DFT results

amorphous InGaZnO4 with 6.9 OH per nm², band of the skeletal bend at Al bonded to two Cl and two O (mixed with the In-O stretch of OH bonded to Al and In; one mode per cell) at the reacting site before the step O-H* + O-AlCl2* → (O)2AlCl* + HCl (earlier: AlCl3 monomer binds at O-H and loses Cl as HCl), 1.2 nm² cell by r²SCAN+rVV10 (remark: one small patch, and a learned potential made the glass; other bonds also changed, which the equation doesn't show; less sure, as it couples to atoms that were held) → share of the named motion in the band 20 %
hydroxylated m-HfO2(-111) with 2.3 terminal and 2.3 bridging OH groups per nm², band of the antisymmetric deformation of CH3 bonded to In (4 modes per cell) at the reacting site after the step O-H* + InMe3 → O-InMe2* + CH4, 1.3 nm² surface cell by rev-vdW-DF2 (remark: not checked against measurements; the product may have lower forms) → infrared intensity (per cell, field normal to the surface) 1.2 km/mol
amorphous gallium zinc oxide with an atomic Ga:Zn ratio of 1:2, O atom (bonded to 2 Ga and 1 Zn at 1.82 to 2.02 Å), melt-quench model no. 7, without defects by r2SCAN (remark: such values missed their lab check; a learned potential made the glass) → quadrupole coupling C_Q of ¹⁷O 5.39 MHz, field-gradient asymmetry η 0.51
the aqueous cleavage of the Si-N bond of Si(NH2)2F-NHSiH3 (a cluster model of silicon nitride) by HF2⁻, 6 further explicit waters, etchant at 1 mol/L, associative path by ωB97M-V/SMD//B3LYP-D4 (remark: this method missed its lab check; the change with temperature is unreliable; probably overstates the barrier, as another protonated group would leave first; another path, with a much lower barrier, may be taken instead; ωB97M-V's Si-N barriers are far below those from measured etch rates) → Gibbs energy barrier at 80 °C (largest rise from the reactants or any minimum reached first, even off the path) 57.9 kJ/mol
cubic Y2O3, O_i–O_i center, charge -2, C1 symmetry, atom: the defect's O nearest to Y, with 4 Y and 6 O as neighbours by r2SCAN → single-atom (Einstein) wavenumber (stiffest axis, with all other atoms held) 530 cm-1, single-atom (Einstein) wavenumber (middle axis, with all other atoms held) 505 cm-1, single-atom (Einstein) wavenumber (softest axis, with all other atoms held) 450 cm-1
wurtzite GaN [P63mc, hexagonal], In_Ga–Zn_Ga center, charge 0, spin 1/2, about Cs symmetry, nucleus: Ga with 4 N at 1.94 to 1.96 Å, 1.94 Å from the atom with the most spin by HSE06 (remark: the isotropic part lacks core polarization) → isotropic ⁶⁹Ga hyperfine coupling a -71.5 MHz, axial ⁶⁹Ga hyperfine coupling b (A∥ = a + 2b) -0.85 MHz
Si-O bond cleavage in Si(OH)3-OB(OH)2 (a borosilicate glass cluster model) by H3PO4 with H3O⁺ in aqueous solution, 3 additional explicit water molecules, 1 M preassociated etchant, associative pathway by ωB97M-V/SMD//B3LYP-D4 (remark: this method missed its lab check) → gas-phase electronic part of the Gibbs energy barrier at 25 °C -56.4 kJ/mol, continuum solvation part of the Gibbs energy barrier at 25 °C 33.4 kJ/mol, zero-point part of the Gibbs energy barrier at 25 °C 22.0 kJ/mol, thermal enthalpy part of the Gibbs energy barrier at 25 °C -8.9 kJ/mol, entropic (-TΔS) part of the Gibbs energy barrier at 25 °C 75.7 kJ/mol
MgO [Fm-3m], Au migration by the interstitial mechanism, path: the lowest for long-range travel, charge -1 by HSE06 (remark: not checked against measurements) → migration barrier 0.99 eV
amorphous Co35Ta65, melt-quenched, begun with parallel moments by PBEsol (remark: a learned potential made the glass) → typical distance from Co to the nearest Co 2.44 Å, typical distance from Co to the nearest Ta 2.41 Å, typical distance from Ta to the nearest Ta 2.77 Å
bare wurtzite ZnO(10-10), ordered monolayer of the amine C4H11N (R-NH2 → RNH2*, R = butyl), 3.98 molecules per nm², 2 per cell by BEEF-vdW on rev-vdW-DF2 geometries (remark: this kind of calculation missed its lab check; such changes were mostly too negative) → change in work function on coating (the step in the vacuum level, with no band bending) -2.43 eV
zinc-blende ZnSe [F-43m], interstitial H, net spin 0 μB at charge +1 and 1 μB at charge 0 by r2SCAN (remark: a lower electronic state was found; one charge is never the lowest (negative U); one vibration describes it poorly; such values missed their lab check) → Huang Rhys factor (charge +1, from the geometry of charge 0) 110, effective phonon energy (charge +1, along the +1/0 configuration coordinate) 23 meV, effective phonon energy (charge 0, along the +1/0 configuration coordinate) 23 meV
the aqueous conversion of [Mg(C6H6O7)(H2O)3] (octahedral, singlet, ligand bound by 1 alcohol OH and 2 carboxyl O, protonated at carboxyl O and coordinated alcohol O) to [Mg(C6H6O7)(H2O)4] (octahedral, singlet, ligand bound by 1 alcohol OH and 1 carboxyl O, protonated at carboxyl O and coordinated alcohol O), balanced by liquid water; ligand, in any protonation state: citrate by ωB97M-V/SMD//B3LYP-D4 with no outer waters (remark: not checked against measurements) → standard Gibbs energy change at 25 °C 28.0 kJ/mol